Simulation summary

Within r2SCAN+D3(BJ), rhombohedral AlGaSnI6 [No. 146] is found to have an enthalpy of formation of -0.83 eV/atom.
Within LDA, monoclinic SnZnSeTe [No. 6] (remark: doubtful: it includes the strain energy of another functional's geometry) is found to have an enthalpy of formation of -0.27 eV/atom.